{"formula": "Ir(111) (clean)", "case": "band of the Mo-O stretch of O bonded to Ir and Mo (one mode per cell) at the reacting site after the step MoO2Cl* → MoO2* + Cl* (earlier: MoO2Cl2 dissociates at its bond to Cl), 1.0 nm² cell", "xc": "rev-vdW-DF2", "remark": "not checked against measurements; the product may have lower forms", "infrared intensity per cell for polarization perpendicular to the surface [km/mol]": 0.1}
{"formula": "clean Si(100)-p(2×2) with buckled dimers", "case": "band of the rock of CH3 bonded to N (the highest in wavenumber of 3 such; 3 modes per cell) at the reacting site after the step HfCp(NMe2)3 → Hf(C5H5)(NMe2)2* + NMe2*, 1.2 nm² cell", "xc": "PBEsol", "remark": "not checked against measurements; the product may have lower forms; rough, from few k-points", "IIR per cell (in-plane, x + y) [km/mol]": 34}
{"formula": "α-cristobalite SiO₂(101) slab bearing 4.9 single silanols (≡Si-OH) per square nanometer of surface", "case": "band of the torsion of OH bonded to Si (mixed with the bend of OH bonded to Hf; one mode per cell) at the reacting site after the step O-Hf(C5H5)(OH)2* + H2O → O-Hf(OH)3* + CpH (earlier: HfCp(NMe2)3 binds at O-H and loses NMe2 as HNMe2, then H2O replaces the grafted group's NMe2 with OH, releasing HNMe2 (twice)), 1.6 nm² cell", "xc": "r2SCAN+rVV10", "remark": "not checked against measurements; the product may have lower forms", "infrared intensity per cell for polarization perpendicular to the surface [km/mol]": 3.6}
{"formula": "hydroxylated monoclinic HfO2(-111), with 2.3 terminal OH and 2.3 bridging OH per nm²", "case": "band of the O-H stretch of hydrogen-bonded OH bonded to two Hf (2 modes per cell) at the reacting site before the step O-H* + Si2Cl6 → O-Si(SiCl3)Cl2* + HCl (SiCl3 = trichlorosilyl), 1.3 nm² cell", "xc": "PBEsol", "remark": "not checked against measurements", "infrared intensity per cell for polarization perpendicular to the surface [km/mol]": 93}